Simulation summary

| compound | case | method | remark | energy relative to the polar phase [meV per 5-atom cell] |
|---|---|---|---|---|
| single-layer α-In2Se3-structured GaInS3 with atomic planes S/Ga/S/In/S from the bottom up | AbCaB structure with sixfold metals and centred central anion on the polar form's lattice, measured from the polar form whose fourfold metal lies below | DFT (LDA) | not checked against measurements | 404.34 |